DFT results

| compound | symmetry | system | functional | result |
|---|---|---|---|---|
| tetragonal CuHg$_{2}$AlTe$_{4}$ | I$\bar{4}$2m | temperature: 300 | r2SCAN | largest principal value of the r2SCAN BTE lattice thermal conductivity tensor at 300 K 1.68 W/m-K; isotopically pure average lattice thermal conductivity at 300 K (r2SCAN, BTE) 1.47 W/m-K; 4ph share of heat-carrying phonon scattering at T = 300 K in r2SCAN 28 %; r2SCAN BTE mean free path Λ$_{50}$ at 50% thermal conductivity accumulation at 300 K 25.6 nm; lattice thermal conductivity along the a axis at 300 K from the Boltzmann transport equation with r2SCAN 1.68 W/m-K; BTE-calculated b-direction phonon thermal conductivity κ$_{ph}$ at 300 K in r2SCAN 1.68 W/m-K |
| orthorhombic NaCu$_{3}$O$_{2}$ | Ibam | temperature: 900, bands: hse06, carriers: electrons, doping: 19 | r2SCAN's bands fitted to HSE06's (with spin-orbit coupling) | E$_{g}$ of the adopted band structure in HSE06 with spin-orbit interaction 2.23 eV |
| monoclinic K$_{4}$ZnMnV$_{4}$O$_{14}$ | C2/m | - | r2SCAN+U | crystal density 2.90 g/cc; energy above the lowest-energy combination of other phases 59 meV/atom |
| trigonal HgSnSe$_{2}$ | P3m1 | - | HSE06 | theoretical smallest direct gap 0.56 eV |